Computed values

## Fe2Ge4O14Sr3 (space group C2, monoclinic)
PBE+U results
volume: 13.8 Å³/atom